- hexagonal In$_{4}$Se$_{3}$S (P$\bar{6}$m2): PBE+D3(BJ) conduction-band effective mass 0.08 m0